First-principles data

Within harmonic transition-state theory on optB88-vdW//rev-vdW-DF2, I transfer to the surface, SiI$_{3}$OC(CH$_{3}$)(CHC(CH$_{3}$)(O))* → SiI$_{2}$OC(CH$_{3}$)(CHC(CH$_{3}$)(O))* + I*, on Ni/Si-terminated NiSi(111) (remark: the same calculation in rev-vdW-DF2 missed its lab check on barriers; the barrier may be too low, as DFT didn't follow the whole path) is found to have a log10 of the backward rate constant in s⁻¹ (300 °C, per site at unit coverages) of -2.1 and a log10 of the reaction probability per collision from the gas (300 °C) of 0.0.
Within transition-state theory on optB88-vdW//r2SCAN+rVV10, the reaction RuO4 → RuO3* + O* at a full inhibitor layer of (dimethylamino)dimethyl(octyl)silane (bound by SiMe2(nOct)(NMe2) → SiC12H28N* + ½ H2; 1.3 per nm²), less one molecule per cell, on bare Cu(111) (1.48 nm² cell, gas at 10 Pa) (remark: not checked against measurements; with estimated vibrations) is found to have a Arrhenius activation energy of the reaction from the adsorbed state (250 °C) of 0.84 eV, a log10 of the rate constant of the reaction from the adsorbed state in s⁻¹ (250 °C) of 5.1, a log10 of the reverse rate constant in s⁻¹ (250 °C) of 8.9 and a log10 of the forward rate per site in s⁻¹, ignoring the reverse reaction (250 °C) of 4.2.
Within B2GP-PLYP-D3(BJ)//ωB97X-D3(BJ), gaseous ReS (name: rhenium monosulfide) (remark: a ground state's spin is unsure) is found to have an electronic energy of the quartet relative to the sextet of 0.27 eV.
AlF$_{2}$ on Ru(0001) was studied in rev-vdW-DF2, where its shortest bond from adsorbate Al to surface Ru equals 2.59 Å, its shortest bond from adsorbate F to surface Ru equals 2.32 Å and its longest Al-F bond length within the adsorbate equals 1.74 Å.
perovskite BaTiO3 ((111) film clamped to the lattice of SrRuO3, space group R3m) was studied in GGA-PBEsol (remark: not checked against measurements), where its strain energy relative to the stress-free cell equals 64.3 meV per formula unit, its mean in-plane stress (positive if tensile) equals -8.0 GPa and its imposed biaxial strain (positive if tensile) equals -2.26 %.
Within r2SCAN+rVV10, single Cr atom on freestanding 1H-phase MoS$_{2}$ monolayer with two S vacancies on opposite faces at nearest sites (at its landing site) (remark: this method missed its lab check) is found to have a distance from the sheet's mid-plane of 2.16 Å.
Within transition-state theory on rev-vdW-DF2//r2SCAN+rVV10, the reaction N-H* + HfCp(OMe)3 → N-Hf(C5H5)(OMe)2* + MeOH (HfCp(OMe)3 = (cyclopentadienyl)trimethoxohafnium) on a-Si$_{3}$N$_{4}$ surface bearing 4.3 NH$_{2}$ groups and 4.3 NH groups per nm² (A = 1.16 nm², P = 10 Pa) (remark: this method missed its lab check on sticking probabilities; its edge-sharing tetrahedra may be unusually reactive; one patch of a glass that a learned potential made; the slab has a lower form) is found to have a log10 of the net rate per site in s⁻¹, ignoring competing reactions (150 °C) of -1.3, a log10 of the net rate per site in s⁻¹, ignoring competing reactions (250 °C) of -1.9, a log10 of the net rate per site in s⁻¹, ignoring competing reactions (350 °C) of -2.4 and a log10 of the net rate per site in s⁻¹, ignoring competing reactions (450 °C) of -2.8.
An In atom (bonded to 5 O; 3.20 Å from the defect) at interstitial H (charge -1; as H on metal; nearest metals In at 1.7 Å, Ga at 2.4 Å, In at 2.6 Å, In at 3.1 Å and In at 3.2 Å) in InGaZnO$_{4}$ in the amorphous phase was studied in LAK on r2SCAN geometries (remark: such values missed their lab check, which had only other elements; a learned potential made the glass; usually not the lowest form at this charge), where its quadrupole coupling C_Q of ¹¹⁵In equals 166 MHz.
gaseous (CH2SiCl2)2 (name: 1,1,3,3-tetrachloro-1,3-disilacyclobutane) was studied in binary-encounter-Bethe (BEB) theory on Hartree-Fock orbitals with an ωB97M-V threshold (remark: not checked against measurements), where its total electron-impact ionization cross section at 100 eV equals 20.9 Å², its total electron-impact ionization cross section at 200 eV equals 16.2 Å², its total electron-impact ionization cross section at 500 eV equals 9.30 Å² and its total electron-impact ionization cross section at 1000 eV equals 5.58 Å².
Within r²SCAN, interstitial Al (Al$_{\mathrm{i}}$) diffusion in zincblende gallium phosphide (F$\bar{4}$3m, No. 216) (path: the lowest for long-range travel, charge +1) (remark: not checked against measurements) is found to have a migration barrier of 1.32 eV.
The reaction O-[C3H9Si]* + Si2Cl6 → O-Si(SiCl3)Cl2* + [C3H9Si]Cl at a full inhibitor layer of (dimethylamino)trimethylsilane (bound by SiMe3(NMe2) + H* → SiC3H9* + C2H7N; 2.8 per nm²) on amorphous SiO$_{2}$ with 4.1 OH per 100 Å² of surface (1.45 nm² supercell) was studied in optB88-vdW//r2SCAN+rVV10 (remark: not checked against measurements; one patch of a glass that a learned potential made; the slab has a lower form), where its reaction energy (from the separated reactants to the adsorbed products) equals -0.40 eV and its reaction energy (from the separated reactants to the separated products) equals 0.05 eV.
Within rev-vdW-DF2, the dissociation of adsorbed SiH$_{4}$ into adsorbed SiH$_{3}$ and H on N(CH$_{3}$)$_{2}$-precovered Mo(110) (4.5 N(CH$_{3}$)$_{2}$ per nm²) (surface cell area 1.12 nm²) (remark: this method missed its lab check on clean surfaces' barriers; the layer rearranges into a higher form than its reference, and a lower one may exist) is found to have a reverse activation barrier from the separately adsorbed products of 1.37 eV and an energy of the transition state relative to the gas-phase reactant of -0.86 eV.
The reaction B-C + H2O → B-OH + H-C of one molecule with one B-C bond in non-crystalline SiBCN with 8 atom % H (represented by Si$_{28}$B$_{24}$N$_{54}$C$_{8}$H$_{10}$) (single bond of length 1.59 Å chosen for a low saddle-point energy, nearest neighbours 2 N and 1 C for the attacked B, 3 B and 1 Si for the leaving C, angles to the bond at the latter 99°, 116° and 126°) was studied in r2SCAN on r2SCAN+rVV10 geometries (remark: barely checked against measurements; the glass is a bond-switching model; this glass's gap and easiest reactions may be those of defects; probably about 0.2 eV too low, to judge by coupled cluster on molecules), where its transition-state energy (relative to the free gas and the empty glass) equals 0.13 eV and its activation barrier (from the molecule's lowest state beside the bond) equals 0.98 eV.
The reaction O-H* + Hf(MeCp)2Me2 → O-Hf(MeCp)2Me* + CH4 (Hf(MeCp)2Me2 = dimethylbis(methylcyclopentadienyl)hafnium) on W native oxide, modeled as a-WO$_{3}$ with 4.1 OH/nm² (A = 1.46 nm², P = 10 Pa) was studied in transition-state theory on optB88-vdW//r2SCAN+rVV10 (remark: r2SCAN+rVV10 missed its lab check on sticking probabilities; one patch of a glass that a learned potential made), where its Arrhenius activation energy of the reaction from the adsorbed state (250 °C) equals 0.23 eV, its log10 of the rate constant of the reaction from the adsorbed state in s⁻¹ (250 °C) equals 9.6, its log10 of the reverse rate constant in s⁻¹ (250 °C) equals -9.3 and its log10 of the reaction probability per collision (250 °C) equals 0.0.
Within ωB97M-V/SMD//B3LYP-D4, the first transition state in the aqueous cleavage of the Si-H bond of Si(SiH3)3-H (a cluster model of silicon) by NH3 (3 further explicit waters, etchant at 1 mol/L, direct path with no adduct; at this point: Si-N forms and Si-H breaks) is found to have a Si-H Wiberg bond order (bond to the leaving group) of 0.06, an intrinsic atomic orbital charge on the central Si of 0.32 e, an intrinsic atomic orbital charge on the leaving H of -0.50 e and a Si-N Wiberg bond order (forming bond) of 0.67.
the dissociation of gaseous ZnCl(OCH$_{2}$CF$_{3}$)⁺ into Zn(OCH$_{2}$CF$_{3}$) and Cl⁺ was studied in ωB97M-V//ωB97X-D3(BJ) (remark: not checked against measurements), where its dissociation energy at 0 K equals 7.21 eV.